thermal ALD of copper on a Cu(111) surface from Cu(hfac)2 (hfac = hexafluoroacetylacetonate) followed by CH3CH(CH3)OH, doses: 10 Pa for 2 s then 100 Pa for 10 s, with 5 s purges, hfac: hexafluoroacetylacetonate by a mean-field microkinetic model on r2SCAN+rVV10//rev-vdW-DF2 (worse than guessing on published processes) (remark: this model missed its lab check; the precursor already loosens a ligand as it lands; the model has no sink for the precursor's carbon, so any that stays limits growth; no growth of Cu, with solid C favoured; that may be false, as this functional puts deposition too far uphill) → net number of Cu atoms deposited per unit area per cycle at 200 °C 0.00 atoms/nm², net number of Cu atoms deposited per unit area per cycle at 300 °C 0.00 atoms/nm², net number of Cu atoms deposited per unit area per cycle at 400 °C 0.00 atoms/nm²